First-principles data

C10H9BrO2 (P-1) by r²SCAN+rVV10 → average net Bader charge per C atom 0.13 e, average net Bader charge per H atom 0.14 e, average net Bader charge per O atom -1.22 e, average net Bader charge per Br atom -0.11 e
CrFe2Ru (P4/mmm) by r2SCAN → CIELAB lightness L* 83, color coordinate a* 2, b* value -2, chroma (C*ab) 2
Sr4SbTe2Br (I4/mmm) by r²SCAN+rVV10 → CBM effective mass 0.37 mₑ
CsSbSiS4 (P21/m) by HSE06 → computed electronic band gap 2.52 eV
Ca2PdF6 (P42/mnm) by r2SCAN → average net Bader charge per Ca atom 1.69 e, average net Bader charge per Pd atom 1.34 e, average net Bader charge per F atom -0.79 e
Ca2Au6Zn3 (R-3c) by r2SCAN → density of states at the Fermi level 0.32 per eV per atom
Pd3B (P6322) by r2SCAN → average net Bader charge per Pd atom -0.10 e, average net Bader charge per B atom 0.29 e
Ca4InSnN2 (Amm2) by r2SCAN → main component Vzz of the EFG tensor at In 8.74 ×10²¹ V/m², (Vxx − Vyy)/Vzz at the In site 0.28, In NQCC (absolute value) 163 MHz, highest In NQR frequency 27.0 MHz, main component Vzz of the EFG tensor at Sn 17.3 ×10²¹ V/m², (Vxx − Vyy)/Vzz at the Sn site 0.12
C18H20Cd2N10O12 (P-1) by r²SCAN+rVV10 → C45 -2.7 GPa, C46 -1.7 GPa, C56 -0.3 GPa
Au2ZnSb (C2/m) by r2SCAN → interband imaginary permittivity ε″ at 0.5 eV 75, interband imaginary permittivity ε″ at 0.75 eV 74, interband imaginary permittivity ε″ at 1 eV 56, interband imaginary permittivity ε″ at 1.25 eV 37, interband imaginary permittivity ε″ at 1.5 eV 28, interband imaginary permittivity ε″ at 2 eV 17
BaIn2O4 (P21/c) by r2SCAN → CBM effective mass 0.29 mₑ
Bi(SeO3)Cl (Pnma) by r²SCAN shifted to the HSE06 gap → RI at 589 nm (along a) 2.06, refractive index nb at 589 nm 2.17, refractive index along the c axis at 589 nm 2.09
Tl2InCl5 (C2/c) by r²SCAN+rVV10 → Tl 6s PDOS per atom integrated over occupied states 1.9, normalized first moment of the occupied Tl 6s projected density of states about the VBM -2.72 eV, Tl 6p PDOS per atom integrated over occupied states 0.7, In 5s PDOS per atom integrated over occupied states 0.8, normalized first moment of the occupied In 5s projected density of states about the VBM -6.38 eV, In 5p PDOS per atom integrated over occupied states 1.4
TiPd12Sb3 (P4/mmm) by r2SCAN → DOS at the Fermi level (SOC included) 0.64 per eV per atom
TmOsB2 (Pnma) by r2SCAN → interband imaginary permittivity ε″ at 3 eV 13, interband imaginary permittivity ε″ at 5 eV 9.7
alpha-ZrSi (Pnma) by r2SCAN → distance between nearest silicon atoms 2.47 Å, minimum zirconium–silicon bond distance d_min 2.74 Å
CeNiSn (P63/mmc) by r2SCAN → largest sphere-integrated spin magnetisation 0.89 μB, energy of the lowest competing magnetic order relative to the lowest altermagnetic order -7.9 meV per magnetic atom
HoNiAl (P-62m) by r2SCAN → interband imaginary permittivity ε″ at 3 eV 13, interband imaginary permittivity ε″ at 5 eV 7.2
KSb4O6I (P6/mmm) by r2SCAN → VB1–VB2 splitting 0.65 eV
NaYSi2O6 (C2/c) by r2SCAN → m*h,b 1.9 mₑ
La2Br5Cl (Pm) by r²SCAN+rVV10 → electron effective mass at 5° from the normal to the ab plane 28 mₑ, me* (5° from [100]) 32 mₑ
K3TmSc2S6 (C2/m) by r2SCAN → average net Bader charge per K atom 0.80 e, average net Bader charge per Tm atom 1.98 e, average net Bader charge per Sc atom 1.90 e, average net Bader charge per S atom -1.37 e
Tl3Sm2ErSe6 (C2/m) by r²SCAN+rVV10 → VB1–VB2 splitting 1.02 eV
(H3O)Na3(UO2)2(SeO3)4·H2O (P-1) by r²SCAN+rVV10 → Se 4p PDOS per atom integrated over occupied states 2.1, normalized first moment of the occupied Se 4p projected density of states about the VBM -4.53 eV, O 2p PDOS per atom integrated over occupied states 4.8, normalized first moment of the occupied O 2p projected density of states about the VBM -2.58 eV